Calculated properties

| formula | system | functional | remark | ¹⁷O quadrupolar coupling constant C_Q [MHz] |
|---|---|---|---|---|
| glassy InGaZnO₄ | O atom (bonded to 2 Ga and 1 Zn; 2.72 Å from the defect) at an O vacancy (charge 0; the missing O was bonded to 1 In, 2 Ga and 1 Zn; nearest metals Ga at 1.5 Å, Ga at 1.7 Å, Zn at 2.2 Å, In at 2.4 Å and Ga at 3.5 Å) | HSE06 on r2SCAN geometries | such values missed their lab check; a learned potential made the glass | 6.12 |